We ran r²SCAN + T-matrix on the C vacancy in 4H-SiC (4H polytype, hexagonal (h) C site, charge +2) (remark: not checked against measurements; the defect's scattering is probably a little low; a charged defect's resonance can depend on the cell's size; a lower structure may have been missed; this charge state may not be the stable one) and found that its f_res,min from the phonon scattering phase shifts, sharp or broad resonance is 5.8 THz.